Compound	Space group	Functional	Result
tetraphosphorus heptoxide	#14	r²SCAN+rVV10	bulk modulus 15 GPa
Pb3Te2Se	#164	r²SCAN+rVV10	bulk modulus 48 GPa
CuHf15O32	#1	DFT-HSE06	calculated band gap 1.87 eV
L12 Pt3Ga	Pm-3m	DFT-r2SCAN	shear modulus 87 GPa; Young's modulus 232 GPa